MgV4O10 (space group P21) was studied in r²SCAN+U, where its modulus of rigidity equals 33 GPa and its Young modulus equals 85 GPa. intermetallic Mn₂Pb (space group Cmcm, no. 63) was studied in r2SCAN, where its modulus of rigidity equals 15 GPa and its Young modulus equals 42 GPa. Fe₄Co₈Ga₃Ge (iron cobalt gallium germanide) (space group R3̄m, no. 166) was studied in r2SCAN, where its modulus of rigidity equals 105 GPa and its Young modulus equals 269 GPa. Within r2SCAN, intermetallic Ca₂Ni₅Cu₁₂ (space group R3̄m, no. 166) is found to have a modulus of rigidity of 61 GPa and a Young modulus of 158 GPa. Ti₂NbC (titanium niobium carbide) (space group C2/m, no. 12) was studied in r2SCAN, where its modulus of rigidity equals 57 GPa and its Young modulus equals 152 GPa. Within r2SCAN, intermetallic CoIr₅ (space group Cmmm, no. 65) is found to have a modulus of rigidity of 205 GPa and a Young modulus of 511 GPa. intermetallic TiPd₂Al₃ (space group P3̄m1, no. 164) was studied in r2SCAN, where its modulus of rigidity equals 35 GPa and its Young modulus equals 96 GPa. Within PBEsol, intermetallic Ti₃Ir₃Al₂ (space group R3m, no. 160) is found to have a modulus of rigidity of 104 GPa and a Young modulus of 268 GPa. Within r²SCAN+rVV10, Cd₄ZnS₅ (cadmium zinc sulfide) (space group I4̄, no. 82) is found to have a modulus of rigidity of 19 GPa and a Young modulus of 52 GPa. intermetallic Y₃Ni₆In₂ (space group Im3̄m, no. 229) was studied in r2SCAN, where its modulus of rigidity equals 48 GPa and its Young modulus equals 123 GPa. V₃N₂ (vanadium nitride) (space group Pmn2₁, no. 31) was studied in r2SCAN, where its modulus of rigidity equals 169 GPa and its Young modulus equals 405 GPa. Within r2SCAN, intermetallic Sc₆Ni₂Ru (space group Immm, no. 71) is found to have a modulus of rigidity of 32 GPa and a Young modulus of 86 GPa. Within r2SCAN, Ti₂CuSb₃ (titanium copper antimonide) (space group P4̄m2, no. 115) is found to have a modulus of rigidity of 54 GPa and a Young modulus of 138 GPa. MgTi₄N₅ (magnesium titanium nitride) (space group Immm, no. 71) was studied in r2SCAN, where its modulus of rigidity equals 201 GPa and its Young modulus equals 483 GPa. Na3BS3 (space group C2/c) was studied in r2SCAN, where its modulus of rigidity equals 16 GPa and its Young modulus equals 38 GPa. Within r2SCAN, ZrTaC₂ (zirconium tantalum carbide) (space group R3̄m, no. 166) is found to have a modulus of rigidity of 208.8 GPa and a Young modulus of 503 GPa. Within r²SCAN+rVV10, BaB₂S₄ (space group Cc, no. 9) is found to have a modulus of rigidity of 20 GPa and a Young modulus of 50 GPa. CaHPO4 (space group P1) was studied in r2SCAN, where its modulus of rigidity equals 43 GPa and its Young modulus equals 109 GPa. Within r2SCAN, half-Heusler ScPdSb is found to have a modulus of rigidity of 51 GPa and a Young modulus of 131 GPa. Within r²SCAN+rVV10, Sr₂MgP₂ (strontium magnesium phosphide) (space group Cmc2₁, no. 36) is found to have a modulus of rigidity of 31 GPa and a Young modulus of 78 GPa. K4OBr2 (space group I4/mmm) was studied in r²SCAN+rVV10, where its modulus of rigidity equals 10 GPa and its Young modulus equals 25 GPa. Within r²SCAN+rVV10, CaCdZn₂Te₄ (calcium cadmium zinc telluride) (space group I4̄2m, no. 121) is found to have a modulus of rigidity of 9 GPa and a Young modulus of 26.4 GPa. Within r2SCAN, Mn6GeSi (space group P4/mmm) is found to have a modulus of rigidity of 93 GPa and a Young modulus of 228 GPa. Ti2V2C3 (space group R-3m) was studied in PBEsol, where its modulus of rigidity equals 139 GPa and its Young modulus equals 352 GPa.